formula & symmetry & case & method & remark & result \\
\hline
1T-TaTe2 & P-3m1, No. 164 & - & HSE06+D3(BJ) & without LO-TO splitting & ω_max(Γ) 236 cm⁻¹ \\
Ge2Si2Ta3Te4Zr & Fmm2, No. 42 & - & HSE06+D3(BJ) & - & near-Fermi-level density of states (DOS, window half-width ≈ 0.4 eV) 0.324 states/eV per atom; ΔH_mix relative to ZrTa3Si4Te4 (I4mm) and ZrTa3Ge4Te4 (I4mm) 4.528 meV/atom \\
BaIn4S4Se4Sr & C222, No. 21 & P = 4 GPa & HSE06 hybrid DFT & - & volume 26.3 Å^3/atom \\
layered hexagonal MgMoN2 & - & (10-10) in-plane biaxial strain of +3% & HSE06 hybrid DFT & - & lowest zone-center optical phonon frequency (negative if imaginary) 105.7 cm⁻¹ \\